Crystal; Space group; System; Functional; Result
Pd₂SCl₂; I4₁/amd; -; G0W0 from r²SCAN; "minimum direct band gap E_g (G0W0 on r2SCAN) 2.31 eV; minimum direct gap minus fundamental gap from G0W0 on top of r2SCAN 0.38 eV"
InGaTe2; P63mc; -; a calculation of effective masses (r²SCAN on HSE06+D3's structure, without spin-orbit coupling); "hole effective mass in the lightest direction 0.09 mₑ; maximum eigenvalue of the hole effective-mass tensor 0.92 mₑ; vertical energy spacing from the valence band edge to the next band below 0.96 eV; minimum interband spacing to the next-higher band over near-edge electron states 0.62 eV; closest approach in energy of the top valence band to the next lower band around the VBM 0.86 eV; r2SCAN mean effective mass m* of the heavier carrier type 0.26 mₑ"
LaAcAl2O6; Pmma; -; HSE06; calculated energy band gap 5.17 eV
K₂NbO₃Cl; Aem2; -; r²SCAN+rVV10; "volumetric mass density 3.56 g cm⁻³; formation energy with respect to competing phases 91 meV per atom; cohesive energy 5.22 eV atom⁻¹"
RbAgO; I4/mmm; -; HSE06; calculated energy band gap 2.85 eV
Ba₂ZrS₄; I4/mmm; -; r²SCAN; electron band mass 0.30 mₑ
BaDyS₂; Fd3̄m; -; PBEsol; "volumetric mass density 6.08 g cm⁻³; electronic density of states at the Fermi level N(E_F) 0.35 per eV per atom"
NiAs-type NiBi; -; -; r²SCAN+rVV10; "volumetric mass density 11.73 g cm⁻³; formation energy with respect to competing phases 4 meV per atom; cohesive energy 3.73 eV atom⁻¹; electronic density of states at the Fermi level N(E_F) 0.62 per eV per atom"
LiLaTe₂; P2₁/c; -; r²SCAN+rVV10; V/N 29.9 Å^3/atom
Cs2PdI6; Fm-3m; element: Cs; PBEsol, harmonic; "lowest optical phonon frequency at Γ (PBEsol, negative if imaginary) 28 cm-1; ω_max(Γ) (PBEsol, no NAC) 201 cm-1; PBEsol frequency of the softest cell-doubling mode (negative values denote imaginary modes) 19 cm-1; PBEsol frequency of the most unstable phonon mode (negative, or 0 if no mode is unstable) 0 cm-1; upper edge of the PBEsol phonon spectrum 201 cm-1; ⟨ω_ph⟩ from PBEsol 74 cm-1"
Ge₅Sb₂Se₈; Cm; -; r²SCAN+rVV10, at 0 K, by one route; spontaneous polarization P_s 50.4 μC/cm²
Sr₃Al₄Si₂; P3̄m1; -; linear response in PBEsol; dimensionless e-ph coupling constant 0.56